DFT results

With r2SCAN+rVV10 shifted to the HSE06 gap, we obtain for monoclinic MgCd5Cl12 [C2/m] an energy at which direct absorption first reaches 1 per micrometre of 5.30 eV, a theoretical energy difference ΔE (absorption onset minus band gap) of 0.16 eV, an energy at which direct absorption first reaches 10 per micrometre of 5.98 eV, a direct absorption coefficient at 589 nm of 0.00 per μm and a maximum theoretical PV efficiency for a 0.5-micrometer-thick absorber (direct absorption only) of 0.0 %.
Calculations on monoclinic Na5PaO5 [C2/m] with r2SCAN shifted to the HSE06 gap yield an energy at which direct absorption first reaches 1 per micrometre of 4.58 eV, a theoretical energy difference ΔE (absorption onset minus band gap) of 0.56 eV, an energy at which direct absorption first reaches 10 per micrometre of 5.52 eV, a direct absorption coefficient at 589 nm of 0.00 per μm and a maximum theoretical PV efficiency for a 0.5-micrometer-thick absorber (direct absorption only) of 0.0 %.
Calculations on KMo2O2(PO4)(P2O7) [C2/c] with r2SCAN+U shifted to the HSE06 gap yield an energy at which direct absorption first reaches 1 per micrometre of 3.54 eV, a theoretical energy difference ΔE (absorption onset minus band gap) of 0.49 eV, an energy at which direct absorption first reaches 10 per micrometre of 5.09 eV, a direct absorption coefficient at 589 nm of 0.00 per μm and a maximum theoretical PV efficiency for a 0.5-micrometer-thick absorber (direct absorption only) of 1.0 %.
Calculations on trigonal RbLiPdCl6 [P312] with r2SCAN+rVV10 shifted to the HSE06 gap yield an energy at which direct absorption first reaches 1 per micrometre of 2.86 eV, a theoretical energy difference ΔE (absorption onset minus band gap) of 0.04 eV, an energy at which direct absorption first reaches 10 per micrometre of 2.96 eV, a direct absorption coefficient at 589 nm of 0.00 per μm and a maximum theoretical PV efficiency for a 0.5-micrometer-thick absorber (direct absorption only) of 6.2 %.
With r2SCAN+U shifted to the HSE06 gap, we obtain for monoclinic SrFe2F6 [C2/m] an energy at which direct absorption first reaches 1 per micrometre of 6.51 eV, a theoretical energy difference ΔE (absorption onset minus band gap) of 3.09 eV, an energy at which direct absorption first reaches 10 per micrometre of 8.20 eV, a direct absorption coefficient at 589 nm of 0.00 per μm and a maximum theoretical PV efficiency for a 0.5-micrometer-thick absorber (direct absorption only) of 0.0 %.
With r2SCAN+rVV10 shifted to the HSE06 gap, we obtain for C8H8Br2CdN2S2 [P-1] an energy at which direct absorption first reaches 1 per micrometre of 3.83 eV, a theoretical energy difference ΔE (absorption onset minus band gap) of 0.06 eV, an energy at which direct absorption first reaches 10 per micrometre of 4.40 eV, a direct absorption coefficient at 589 nm of 0.00 per μm and a maximum theoretical PV efficiency for a 0.5-micrometer-thick absorber (direct absorption only) of 0.2 %.
Calculations on monoclinic K3AsBr6 [P21/c] with r2SCAN+rVV10 shifted to the HSE06 gap yield an energy at which direct absorption first reaches 1 per micrometre of 3.95 eV, a theoretical energy difference ΔE (absorption onset minus band gap) of 0.08 eV, an energy at which direct absorption first reaches 10 per micrometre of 4.03 eV, a direct absorption coefficient at 589 nm of 0.00 per μm and a maximum theoretical PV efficiency for a 0.5-micrometer-thick absorber (direct absorption only) of 0.0 %.
With r2SCAN+U shifted to the HSE06 gap, we obtain for Pb2VO(PO4)2 [P21/c] an energy at which direct absorption first reaches 1 per micrometre of 4.01 eV, a theoretical energy difference ΔE (absorption onset minus band gap) of 0.11 eV, an energy at which direct absorption first reaches 10 per micrometre of 6.01 eV, a direct absorption coefficient at 589 nm of 0.00 per μm and a maximum theoretical PV efficiency for a 0.5-micrometer-thick absorber (direct absorption only) of 0.0 %.
Calculations on serpentine Ni3Ge2O5(OH)4 [P31m] with r2SCAN+U+rVV10 shifted to the HSE06 gap yield an energy at which direct absorption first reaches 1 per micrometre of 4.40 eV, a theoretical energy difference ΔE (absorption onset minus band gap) of 1.25 eV, an energy at which direct absorption first reaches 10 per micrometre of 5.87 eV, a direct absorption coefficient at 589 nm of 0.00 per μm and a maximum theoretical PV efficiency for a 0.5-micrometer-thick absorber (direct absorption only) of 0.7 %.
With r2SCAN+rVV10 shifted to the HSE06 gap, we obtain for monoclinic C5H10Br2O2 [P21/c] an energy at which direct absorption first reaches 1 per micrometre of 6.31 eV, a theoretical energy difference ΔE (absorption onset minus band gap) of 0.08 eV, an energy at which direct absorption first reaches 10 per micrometre of 6.50 eV, a direct absorption coefficient at 589 nm of 0.00 per μm and a maximum theoretical PV efficiency for a 0.5-micrometer-thick absorber (direct absorption only) of 0.0 %.
Calculations on monoclinic ZnMnCl4 [P2/m] with r2SCAN+U+rVV10 shifted to the HSE06 gap yield an energy at which direct absorption first reaches 1 per micrometre of 5.78 eV, a theoretical energy difference ΔE (absorption onset minus band gap) of 1.08 eV, an energy at which direct absorption first reaches 10 per micrometre of 6.32 eV, a direct absorption coefficient at 589 nm of 0.00 per μm and a maximum theoretical PV efficiency for a 0.5-micrometer-thick absorber (direct absorption only) of 0.0 %.
Calculations on Li2LaPrO2Se2 [P4mm] with r2SCAN shifted to the HSE06 gap (remark: 4f levels left out) yield an energy at which direct absorption first reaches 1 per micrometre of 4.21 eV, a theoretical energy difference ΔE (absorption onset minus band gap) of 0.61 eV, an energy at which direct absorption first reaches 10 per micrometre of 4.57 eV, a direct absorption coefficient at 589 nm of 0.00 per μm and a maximum theoretical PV efficiency for a 0.5-micrometer-thick absorber (direct absorption only) of 0.1 %.
With r2SCAN shifted to the HSE06 gap, we obtain for orthorhombic Li2ZrWN4 [Pmn21] an energy at which direct absorption first reaches 1 per micrometre of 3.48 eV, a theoretical energy difference ΔE (absorption onset minus band gap) of 0.32 eV, an energy at which direct absorption first reaches 10 per micrometre of 3.76 eV, a direct absorption coefficient at 589 nm of 0.00 per μm and a maximum theoretical PV efficiency for a 0.5-micrometer-thick absorber (direct absorption only) of 1.2 %.
Calculations on triclinic C24H36N10Ni [P-1] with r2SCAN+rVV10 shifted to the HSE06 gap yield an energy at which direct absorption first reaches 1 per micrometre of 3.87 eV, a theoretical energy difference ΔE (absorption onset minus band gap) of 0.18 eV, an energy at which direct absorption first reaches 10 per micrometre of 4.52 eV, a direct absorption coefficient at 589 nm of 0.00 per μm and a maximum theoretical PV efficiency for a 0.5-micrometer-thick absorber (direct absorption only) of 0.1 %.
With r2SCAN+U+rVV10 shifted to the HSE06 gap, we obtain for rhombohedral KTl2CrBr6 [R-3] an energy at which direct absorption first reaches 1 per micrometre of 3.04 eV, a theoretical energy difference ΔE (absorption onset minus band gap) of 0.42 eV, an energy at which direct absorption first reaches 10 per micrometre of 3.56 eV, a direct absorption coefficient at 589 nm of 0.00 per μm and a maximum theoretical PV efficiency for a 0.5-micrometer-thick absorber (direct absorption only) of 4.1 %.
Calculations on monoclinic CsAgScCl5 [C2/c] with r2SCAN+rVV10 shifted to the HSE06 gap yield an energy at which direct absorption first reaches 1 per micrometre of 4.39 eV, a theoretical energy difference ΔE (absorption onset minus band gap) of 0.24 eV, an energy at which direct absorption first reaches 10 per micrometre of 4.73 eV, a direct absorption coefficient at 589 nm of 0.00 per μm and a maximum theoretical PV efficiency for a 0.5-micrometer-thick absorber (direct absorption only) of 0.0 %.